First-principles data

Within HISS, a Si dangling bond (three O back bonds) near the interface of SiO2 with the polar faces of 4H-SiC (4.6 Å into the amorphous SiO2 from interface 1, the Si face, (0001), of 4H-SiC against SiO2, total charge 0, reaction: Si• + H2O → Si-OH + H) (remark: one path at one site in one model; a higher saddle may be missing; not checked against measurements) is found to have a ΔE‡ (forward) of 0.88 eV and a backward barrier of 1.48 eV. Within HISS, a threefold-coordinated Si with a dangling bond and three Si neighbours near the interface of SiO2 with Si0.75Ge0.25(001) pseudomorphically strained to Si (0.8 Å into the Si0.75Ge0.25 from interface 2, total charge +1, reaction: Si-H + H in a bond of the channel → bare Si + H2) (remark: one path at one site in one model; the H2 is bound to the site; the reactants have a lower arrangement; the same calculation in HSE06 missed its lab check) is found to have a ΔE‡ (forward) of 1.00 eV and an E_FS − E_IS of 0.56 eV. an N dangling bond with three Ga back bonds close to the interface of Al2SiO5 on (0001) GaN (1.0 Å into the GaN from interface 2, the N face, (000-1), of GaN against Al2SiO5, total charge 0, reaction: N• + H2 → N-H + H) was studied in r2SCAN (remark: one path at one site in one model; not checked against measurements), where its ΔE‡ (forward) equals 0.22 eV, its backward barrier equals 0.57 eV and its E_FS − E_IS equals -0.35 eV. Within r2SCAN+rVV10, a threefold-coordinated N with a dangling bond (bonded to two Al and one Ga) near Si3N4/Al0.25Ga0.75N interfaces on polar Al0.25Ga0.75N faces (0.8 Å into the Al0.25Ga0.75N from interface 2, the N face, (000-1), of Al0.25Ga0.75N against Si3N4, total charge 0, reaction: N• + H2 → N-H + H) (remark: one path at one site in one model; the released atom ends up bonded, not free; the start is hardly a minimum; the H2 is bound to the site; not checked against measurements) is found to have a ΔE‡ (forward) of 0.00 eV.